According to HSE06, the trigonal WTa2TiN4 (11-20) surface (space group P3m1, No. 156) (4.3 Å film) has a computed band gap E_g of 0.00 eV. At the r2SCAN level, cubic RhAsSe (space group P2_13, No. 198) shows a computed band gap E_g of 1.08 eV. According to HISS, the trigonal Ag2CaS2 (11-20) surface (space group P-3m1, No. 164) (10.3 Å film) has a computed band gap E_g of 2.40 eV. At the PBEsol level, the cubic RuMnCrSb (110) surface (space group F-43m, No. 216) (6.5 Å film) shows a computed band gap E_g of 0.00 eV. According to LDA, Nb4W5 (space group I4/mmm) has a computed band gap E_g of 0.00 eV. At the HSEsol level, the orthorhombic Sn2SrTe3 (100) surface (space group Immm, No. 71) (9.1 Å film) shows a computed band gap E_g of 1.39 eV. At the HSE06 level, the tetragonal WTi4Ge3 (101) surface (space group I4/mcm, No. 140) (9.0 Å film) shows a computed band gap E_g of 0.00 eV. At the vdW-DF3-opt2 level, a film with its surfaces parallel to the (11-20) planes of AlAg3 (about 9 Å thick) shows a computed band gap E_g of 0.00 eV. According to HSE03, triclinic Be4Sn4P6BiSb (space group P1, No. 1) has a computed band gap E_g of 0.69 eV. According to HISS, the monoclinic Zr6N5 (110) surface (space group C2/m, No. 12) (9.3 Å film) has a computed band gap E_g of 0.00 eV. At the HSE06 level, orthorhombic MgGe2SnSe4 (space group Cmmm, No. 65) shows a computed band gap E_g of 0.44 eV. According to HSE12, the tetragonal In2CuAsTe2 (100) surface (space group I-4m2, No. 119) (8.7 Å film) has a computed band gap E_g of 1.11 eV.